Simulation summary

compound, space group, theory, remark, net magnetic moment [μB per atom]
MoCrGe2S2, P2/m, PBE, not the ground state, 0.18